Simulation summary

Compound  Case  Method  Remark  Log10 of the rate constant in cm³ molecule⁻¹ s⁻¹ (100 °C, high-pressure limit)  Log10 of the rate constant in cm³ molecule⁻¹ s⁻¹ (200 °C, high-pressure limit)  Log10 of the rate constant in cm³ molecule⁻¹ s⁻¹ (300 °C, high-pressure limit)  Log10 of the rate constant in cm³ molecule⁻¹ s⁻¹ (400 °C, high-pressure limit)
gas-phase reaction Hf(CH3O)(MeCp)2(CH3) + cyclo[OSiH2OSiH2OSiH2] → Hf(OSiH2OSiH2OSiH2CH3)(CH3O)(MeCp)2  second reactant: a molecular model of a siloxane ring of three Si; surface modeled: silica  transition-state theory with Eckart tunneling on ωB97M-V//ωB97X-D3(BJ)  not checked against measurements; part of the path wasn't followed, so the barrier may be higher  -29.1  -26.5  -24.7  -23.5